Calculated properties

compound	system	theory	remark	result
short-circuited Ru(0001)/Pca2_1-ZrO₂(111)/Ru(0001) heterostructure	6 cation planes thick, hcp Ru strained to fit the film, abrupt single-domain model, polarization counted from cubic fluorite, with 1/2 O removed for each outermost cation at its top interface, polarized toward the top interface	RPBE on r2SCAN+rVV10 geometries	the same calculation in HSE06 missed its lab check	electron injection barrier at the electrode from which the polarization points away 1.37 eV; EC − EF at the interface that the polarisation points towards 1.26 eV; hole SBH at the interface on the tail side of the polarization vector 2.55 eV; p-type Schottky barrier with polarisation pointing towards the interface 2.66 eV
a shorted capacitor of polar (Pca21) Hf0.5Zr0.5O2 (001) between Mo(110) electrodes	8 cation planes thick, ordered alloy, bcc Mo strained to fit the film, abrupt single-domain model, polarization counted from cubic fluorite, with Ti in place of the metal of the electrode's first plane at its top interface, polarized toward the top interface	RPBE on r2SCAN+rVV10 geometries	the same calculation in HSE06 missed its lab check; a band edge is near the Fermi level in r2SCAN+rVV10, so carriers may spill into the film; electrons in the film probably pin an interface's barrier	electron injection barrier at the electrode from which the polarization points away 1.29 eV; EC − EF at the interface that the polarisation points towards 0.27 eV; hole SBH at the interface on the tail side of the polarization vector 2.84 eV; p-type Schottky barrier with polarisation pointing towards the interface 3.86 eV
a shorted capacitor of wurtzite Al0.67Sc0.33N (0001) between Mo(110) electrodes	8 cation planes thick, ordered alloy with zigzag chains of the rarer cation, bcc Mo strained to fit the film, abrupt single-domain model, with Ta in place of the metal of the electrode's first plane at its top interface, polarized toward the top interface	HSE06 band edges on the r2SCAN+rVV10 line-up	this method missed its lab check	electron injection barrier at the electrode from which the polarization points away 1.40 eV; EC − EF at the interface that the polarisation points towards 1.81 eV; hole SBH at the interface on the tail side of the polarization vector 2.86 eV; p-type Schottky barrier with polarisation pointing towards the interface 2.45 eV
a shorted capacitor of wurtzite Zn0.67Mg0.33O (0001) between Cu(111) electrodes	8 cation planes thick, ordered alloy with zigzag chains of the rarer cation, fcc Cu strained to fit the film, abrupt single-domain model	HSE06 band edges on the r2SCAN+rVV10 line-up	this method missed its lab check; a band edge is near the Fermi level in r2SCAN+rVV10, so carriers may spill into the film	electron injection barrier at the electrode from which the polarization points away 0.60 eV; EC − EF at the interface that the polarisation points towards 0.91 eV; hole SBH at the interface on the tail side of the polarization vector 2.85 eV; p-type Schottky barrier with polarisation pointing towards the interface 2.54 eV
a shorted capacitor of polar (Pca21) Hf0.5Zr0.5O2 (111) between Pt(111) electrodes	6 cation planes thick, ordered alloy, fcc Pt strained to fit the film, abrupt single-domain model, polarization counted from cubic fluorite, with Y in place of all the outermost cations and 1/2 O removed for each outermost cation at its top interface, polarized away from the top interface	HSE06 band edges on the r2SCAN+rVV10 line-up	this method missed its lab check	electron injection barrier at the electrode from which the polarization points away 3.80 eV; EC − EF at the interface that the polarisation points towards 2.84 eV; hole SBH at the interface on the tail side of the polarization vector 1.93 eV; p-type Schottky barrier with polarisation pointing towards the interface 2.88 eV
IrO₂(100)(O-terminated)/HfO₂(001)/IrO₂(100)(O-terminated) supercell in short circuit, with HfO₂ in the monoclinic P21/c phase	8 cation planes thick, clamped to the polar phase's lattice, twofold axis a along the polar phase's long axis, rutile IrO2 strained to fit the film, abrupt single-domain model	PBEsol on r2SCAN+rVV10 geometries	the same calculation in HSE06 missed its lab check; the electrode is strained by up to 5.1%; an electrode reconstructed	electron barrier height averaged over both interfaces 2.25 eV; average p-type Schottky barrier height of the two interfaces 1.79 eV
short-circuited Ru(0001)/Pca2_1-HfO₂(111)/Ru(0001) heterostructure	single-domain film of 10 cation planes, atomically sharp contacts to hcp ruthenium strained to match it, polarization with respect to the cubic fluorite phase	PBEsol with a finer k-mesh on r2SCAN+rVV10 geometries	the same calculation in HSE06 missed its lab check	electron injection barrier at the electrode from which the polarization points away 1.81 eV; EC − EF at the interface that the polarisation points towards 2.05 eV; hole SBH at the interface on the tail side of the polarization vector 2.56 eV; p-type Schottky barrier with polarisation pointing towards the interface 2.32 eV
a shorted capacitor of polar (Pca21) Hf0.5Zr0.5O2 (001) between Ti-ended TiN(111) electrodes	8 cation planes thick, ordered alloy, rock-salt TiN strained to fit the film, abrupt single-domain model, polarization counted from cubic fluorite, with Mo in place of the metal of the electrode's first plane at its top interface, polarized toward the top interface	PBEsol on r2SCAN+rVV10 geometries	the same calculation in HSE06 missed its lab check	electron injection barrier at the electrode from which the polarization points away 0.80 eV; EC − EF at the interface that the polarisation points towards 1.69 eV; hole SBH at the interface on the tail side of the polarization vector 3.26 eV; p-type Schottky barrier with polarisation pointing towards the interface 2.37 eV
short-circuited W(110)/Pca2_1-ZrO₂(001)/W(110) heterostructure	8 cation planes thick, bcc W strained to fit the film, abrupt single-domain model, polarization counted from cubic fluorite, with 1/2 H added for each outermost cation at its top interface, polarized away from the top interface	PBEsol on r2SCAN+rVV10 geometries	the same calculation in HSE06 missed its lab check	electron injection barrier at the electrode from which the polarization points away 1.30 eV; EC − EF at the interface that the polarisation points towards 1.64 eV; hole SBH at the interface on the tail side of the polarization vector 2.55 eV; p-type Schottky barrier with polarisation pointing towards the interface 2.21 eV
short-circuited Mo(110)/Pca2_1-HfO₂(001)/Mo(110) heterostructure	8 cation planes thick, bcc Mo strained to fit the film, abrupt single-domain model, polarization counted from cubic fluorite, with 1/2 H added for each outermost cation at its top interface, polarized toward the top interface	RPBE on r2SCAN+rVV10 geometries	the same calculation in HSE06 missed its lab check	electron injection barrier at the electrode from which the polarization points away 1.79 eV; EC − EF at the interface that the polarisation points towards 2.10 eV; hole SBH at the interface on the tail side of the polarization vector 2.79 eV; p-type Schottky barrier with polarisation pointing towards the interface 2.47 eV
polar tetragonal (P4mm) PbZr₀.₅Ti₀.₅O₃(001) slab between the (001) faces of two short-circuited silver electrodes	16 cation planes thick, ending in (Zr,Ti)O2 below and PbO above, ordered alloy, fcc Ag strained to fit the film, single domain, polarized toward the top interface	HSE06 band edges on the r2SCAN+rVV10 line-up	this method missed its lab check; sensitive to the k-mesh	electron injection barrier at the electrode from which the polarization points away 2.26 eV; EC − EF at the interface that the polarisation points towards 1.51 eV; hole SBH at the interface on the tail side of the polarization vector 1.28 eV; p-type Schottky barrier with polarisation pointing towards the interface 2.03 eV
Ni(111)/w-ZnO(0001)/Ni(111) capacitor in short circuit	8 cation layers thick, fcc Ni strained to match the film, abrupt interfaces, single domain	r2SCAN+rVV10	the same calculation in HSE06 missed its lab check; a band edge is near the Fermi level in r2SCAN+rVV10, so carriers may spill into the film	electron injection barrier at the electrode from which the polarization points away -0.52 eV; EC − EF at the interface that the polarisation points towards 0.33 eV; hole SBH at the interface on the tail side of the polarization vector 1.71 eV; p-type Schottky barrier with polarisation pointing towards the interface 0.86 eV